Computed values

Pb2NiF6 (#139) was studied in r2SCAN+U, where its enthalpy of formation equals -2.5 eV/atom.
LaInF6 (#11) was studied in r2SCAN+rVV10, where its enthalpy of formation equals -3.6 eV/atom.
Within r²SCAN, Ta4VC5 (#87) is found to have an enthalpy of formation of -0.7 eV/atom.
Within r²SCAN, LaPd2 (#227) is found to have an enthalpy of formation of -0.8 eV/atom.